{"formula": "TbCo6Ge6", "sg": "P6/mmm", "xc": "DFT (r2SCAN)", "mean Bader charge on terbium atoms [e]": 1.50, "mean Bader charge on cobalt atoms [e]": -0.13, "mean Bader charge on germanium atoms [e]": -0.12}
{"formula": "PdCu2Au", "sg": "Fm-3m", "xc": "DFT (r2SCAN)", "mean Bader charge on palladium atoms [e]": -0.20, "mean Bader charge on copper atoms [e]": 0.32, "mean Bader charge on gold atoms [e]": -0.43}